Computed values

Crystal  Symmetry  System  Method  Result
CsRbTe₃  Cc  As at the Te position (AsTe) (5-fold site), 1 in every 18 substituted  DFT-PBEsol  a 8.401 Å; b-axis lattice constant 11.73 Å; length of lattice vector c 8.273 Å; average distance from the dopant site to its 2 nearest neighbors 2.596 Å; ΔV_atom/V_atom -0.044 %
Pt₃Ni₄  Immm  -  MACE-MPA-0 (machine-learned potential)  formation energy per atom -0.08 eV/atom